r2SCAN+U and HSE06 predicts that barbosalite (Fe3(PO4)2(OH)2) has an electronic dielectric constant of 3.79, a lattice contribution to the static dielectric constant of 5.96, a refractive index n of 1.95, a refractive index anisotropy (Δn) of 0.178, a normal-incidence reflectance below the band gap of 0.103 and an electronic polarizability volume of 20.6 Å³ per formula unit. Measurements on it find a refractive index of 1.81 (barbosalite, at 589 nm, mean index, natural mineral, minor Mn).